Computed values

Calculations on a Ti-for-Mn substitution (Ti_Mn) in AsCrMn in P4/nmm (1 in 8) with optPBE-vdW (remark: doubtful: it includes the strain energy of another functional's geometry) yield a substitution energy of -1.21 eV.
With HSE06, we obtain for HfNbAg2Ge4 in Imma (remark: doubtful: it includes the strain energy of another functional's geometry) an alloy formation enthalpy from the P4/nmm parent compounds HfAgGe2 and NbAgGe2 of -4.911 meV atom⁻¹.
With r²SCAN, we obtain for the (001) surface of CaPd4Ge2 in P42/mnm (9.6 Å film) a density of states within about 0.2 eV of the Fermi energy of 0.609 states/eV per atom.
With BEEF-vdW, we obtain for an I-for-Te substitution (I_Te) in Sb2TeZn in R3m (1 in 7) a substitution energy of 0.01 eV.
With HSE06, we obtain for the (11-20) surface plane of C2N2NbTa3 in P-6m2 (6.0 Å film) (remark: doubtful: it includes the strain energy of another functional's geometry) a surface energy σ of 2.97 J m-2.
Calculations on a Ge-for-W substitution (Ge_W) in 2H-Se2W (1 in 18) with rVV10 (remark: doubtful) yield a substitution energy of 3.56 eV.
Calculations on AlCoFe2 in F-43m with EAM (force field) yield a bulk modulus of 149 GPa.
With r²SCAN, we obtain for the (110) surface plane of AgCaGaMg in F-43m (9.8 Å film) (remark: doubtful) a density of states within about 0.2 eV of the Fermi energy of 0.347 states/eV per atom.
With PBEsol, we obtain for the (10-10) surface of K2Mg2Si2O7 in P-31m (4.4 Å film) an EA of 1.23 eV.
Calculations on KNaBeGeCl6 in R3 with r²SCAN yield an atomic volume of 27.8 Å³/atom.
With r²SCAN, we obtain for a Sn-for-As substitution (Sn_As) (site 1 of 2) in As2Ga3In3P4 in P1 (1 in 6) a substitution energy of 2.13 eV.
Calculations on the (100) surface of Ba5SSe4 in Immm (9.2 Å film) with HISS yield a theoretical band gap Eg of 3.11 eV.
Calculations on the (101) surface plane of In2Rh in I4/mcm (6.4 Å film) with PBEsol yield a theoretical band gap Eg of 0.00 eV.
With LDA, we obtain for Ga2N8Sn3Zn3 in P-4 a Hill-averaged shear modulus GH of 81.05 GPa, an E_VRH of 208.9 GPa, an elastic stiffness coefficient c11 of 225.5 GPa and an elastic stiffness coefficient c12 of 135.6 GPa.
With PBEsol, we obtain for the (110) surface plane of BiIn2O5 in C2/c (10.0 Å film) (remark: doubtful: the cells may differ in a second way, such as a distortion that only some of them made, so their differences needn't come from the stated change) a theoretical smallest direct gap of 1.223 eV.
With M06-SX, we obtain for Cl3Cs2CuI3Mn in Fmm2 a largest local magnetic moment (spin contribution) of 4.522 Bohr magnetons.
Calculations on Pd substituting for Si (9-fold site) in Ta5Si3 in Fmmm (1 in 12) with mBEEF yield a density of states within about 0.4 eV of the Fermi energy of 0.320 states/eV per atom.
Calculations on the (11-20) surface plane of Ag3Cu in P-6m2 (8.4 Å film) with r²SCAN yield an E_vac − EF of 4.13 eV.
With r²SCAN, we obtain for the (100) surface plane of Cs3O2S2V in Imm2 (13.0 Å film) an IP of 4.26 eV.
Calculations on the (010) surface plane of Ga2InP2Sb in Cm (8.2 Å film) with r2SCAN+D4+SOC (remark: doubtful: it includes the strain energy of another functional's geometry) yield a surface energy σ of 0.75 J m-2.
Calculations on the (100) surface plane of BCaRu in P4/nmm (9.9 Å film) with r2SCAN+SOC yield a surface energy σ of 1.39 J m-2.
With PET-OMat-S (machine-learned potential), we obtain for Cu2Fe4Pt3 in C2/m an elastic-constant Debye temperature TD of 315.1 K.
Calculations on Ni12Zn3Ge in Im-3m with PBEsol yield a magnetic moment of 0.26 μB per atom.
With PBEsol, we obtain for the (001) surface plane of CuSbTi in I4/mmm (6.7 Å film) a surface energy σ of 0.95 J m-2.
Calculations on a neutral Cu-on-Se antisite (site 2 of 2) in Cu2ZnSiSSe3 in P1 (40-atom cell) with HSE06 (remark: doubtful) yield a theoretical widest DOS gap near the Fermi level EF of 0.984 eV.
With HSE06, we obtain for AsCa2CdSb in Cmc2_1 a strong-absorption onset (α = 10 μm⁻¹) of 2.116 eV, a reflectance R at λ = 589 nm of 34.94 %, a refractive index at a wavelength of 589 nm of 3.834, an extinction coefficient at 589 nm of 0.455, a refractive index at a wavelength of 193 nm of 1.163 and an extinction coefficient at 193 nm of 1.889.
Calculations on Ag5InZn in P4/mmm with r2SCAN+rVV10 yield a density of states within about 0.4 eV of the Fermi energy of 0.321 states/eV per atom.
Calculations on Rh2O3(II)-type Al2O3 with LDA yield a theoretical widest DOS gap near the Fermi level EF of 5.691 eV and a theoretical HOMO-LUMO gap of 5.691 eV. As measured, Al2O3 (α (sapphire), R-3c) has a band gap of 8.8 eV.
Calculations on Ba2SrMg2As4 in C2/m with PET-OMat-S (machine-learned potential) yield a bulk modulus of 39 GPa.
With PBEsol, we obtain for GeNiTi half-Heusler a bulk modulus of 161 GPa.
With HSE06, we obtain for Ir2NbRh in P4/mmm a density of states within about 0.4 eV of the Fermi energy of 0.301 states/eV per atom.
Calculations on Hf substituting for Zr (site 2 of 3) in Zr3TiSb2As2 in P3m1 (1 in 12) with rev-vdW-DF2 yield a density of states within about 0.4 eV of the Fermi energy of 0.393 states/eV per atom.